1. rhombohedral MnIn₂SnO₆ in R3, #146: r2SCAN+U conduction-band effective mass parallel to the ab plane 0.24 m_e, m_e*[001] 0.25 m_e
2. monoclinic SrGaWO₅ in C2/c, #15: r2SCAN+U electron m* at 6° relative to the c axis 1.6 m_e, m_n* at 6° to the bc-plane normal 3.2 m_e, electron effective mass along the b axis 4.3 m_e
3. C8H14O6 in P21: r2SCAN+rVV10 electron mass parallel to the a-axis 16 m_e
4. monoclinic K₂AcNpS₄ in P2/m, #10: r2SCAN+rVV10 electron m* at 8° relative to [101] 0.62 m_e, electron effective mass along the b axis 0.63 m_e, electron m* at 6° relative to [101̄] 1.2 m_e
5. triclinic C₂H₁₆N₂Na₄O₁₆P₄Zn in P1̄, #2: r2SCAN+rVV10 electron m* at 2° relative to [11̄1] 0.54 m_e, electron m* at 23° relative to [110] 0.56 m_e, electron m* at 26° relative to [11̄1̄] 0.78 m_e
6. trigonal molybdenum(III) chloride in P3̄1c, #163: r2SCAN+U+rVV10 conduction-band effective mass parallel to the ab plane 13 m_e, m_e*[001] 38 m_e
7. trigonal Na₂RaCoV₂O₈ in P3̄, #147: r2SCAN+U conduction-band effective mass parallel to the ab plane 2.1 m_e, m_e*[001] 18 m_e
8. Ca(HF2)2 in Fddd: DFT-r2SCAN electron mass parallel to the a-axis 0.58 m_e, electron effective mass along the b axis 0.58 m_e, m_e*[001] 0.60 m_e
9. hexagonal ordered K₂.₅Li₀.₅As in P6₃/mmc, #194: r2SCAN+rVV10 conduction-band effective mass parallel to the ab plane 0.20 m_e, m_e*[001] 0.19 m_e
10. monoclinic C₃₆H₄₂Cr in C2, #5: r2SCAN+rVV10 electron effective mass along a direction 22° from the reciprocal axis c* 4.1 m_e, electron effective mass along the b axis 19 m_e
11. tetragonal Sr₄As₂O in I4/mmm, #139: r2SCAN+rVV10 conduction-band effective mass parallel to the ab plane 0.23 m_e, m_e*[001] 0.88 m_e
12. rhombohedral RbCo₂SbCl₈ in R3̄, #148: r2SCAN+U+rVV10 conduction-band effective mass parallel to the ab plane 7.9 m_e
13. orthorhombic PbIn₂Cl₄ in Pbam, #55: r2SCAN+rVV10 m_e*[001] 0.30 m_e, electron mass parallel to the a-axis 1.1 m_e, electron effective mass along the b axis 5.6 m_e
14. triclinic C₂₆H₃₂N₂O₂ in P1, #1: r2SCAN+rVV10 electron m* at 2° relative to [11̄0] 2.1 m_e, electron m* at 22° relative to [110] 6.5 m_e
15. rhombohedral Cs₂Rb₃CuSb₂ in R3̄m, #166: r2SCAN+rVV10 conduction-band effective mass parallel to the ab plane 0.26 m_e, m_e*[001] 0.20 m_e
16. rhombohedral Tl₄Pm₃ErS₈ in R3̄m, #166: r2SCAN+rVV10 conduction-band effective mass parallel to the ab plane 0.69 m_e, m_e*[001] 7.4 m_e
17. monoclinic SrSn₃Se₄ in Pm, #6: r2SCAN+rVV10 electron effective mass along the b axis 0.22 m_e, m_n* at 11° to the bc-plane normal 0.26 m_e, electron m* at 11° relative to the c axis 0.35 m_e
18. tetragonal Ca₃Sn₂ in P4₃2₁2, #96: DFT-r2SCAN conduction-band effective mass parallel to the ab plane 0.47 m_e, m_e*[001] 0.61 m_e
19. tetragonal ErYO₂Br₂ in P4mm, #99: r2SCAN+rVV10 conduction-band effective mass parallel to the ab plane 0.46 m_e, m_e*[001] 1.1 m_e
20. orthorhombic NaGaTeS in I2₁2₁2₁, #24: r2SCAN+rVV10 m_e*[001] 0.25 m_e, electron mass parallel to the a-axis 0.25 m_e, electron effective mass along the b axis 0.33 m_e
21. trigonal K₃PaNp₂O₉ in P3̄m1, #164: DFT-r2SCAN conduction-band effective mass parallel to the ab plane 12 m_e, m_e*[001] 45 m_e
22. C14H14MnN4O4 in Iba2: r2SCAN+rVV10 electron effective mass along the b axis 3.5 m_e, electron mass parallel to the a-axis 5.8 m_e, m_e*[001] 11 m_e
23. monoclinic NH₄H₂PO₃ in P2₁/c, #14: r2SCAN+rVV10 electron m* at 4° relative to [101̄] 1.4 m_e, electron m* at 18° relative to [101] 3.7 m_e, electron effective mass along the b axis 4.2 m_e
24. monoclinic Ag₂P₂O₇ in C2/c, #15: DFT-r2SCAN electron m* at 23° relative to [101] 1.9 m_e, electron m* at 3° relative to [101̄] 4.2 m_e, electron effective mass along the b axis 12 m_e